Computed values

At the r2SCAN molecular dynamics level, the recoil ejection of AlF from the surface of AlN(0001) with 75% of a monolayer of F, counted per top Al atom (kick along the outward normal to the group AlF as a whole with ligands that it shared with its neighbours, which has 3 Al-N, 1 Al-F and 1 F-Al bonds to the surface and whose Al lies 1.69 Å below the highest atom, 1.00 nm² cell at 0 K, one trajectory after a recoil of 13.12 eV) shows a gain in potential energy (at 114.04 fs) of 9.92 eV and a gain in potential energy (at 145.39 fs) of 10.00 eV.

According to PBE0-D3(BJ)//ωB97X-D3(BJ), the gas-phase protolysis Ni(CH2CHCH2)Cp + H2O2 → Ni(OOH)Cp + CH3CHCH2 (remark: the same calculation in ωB97M-V missed its lab check on activation energies) has an activation enthalpy at 298 K (from separated reactants, triplet path) of 48.8 kJ/mol.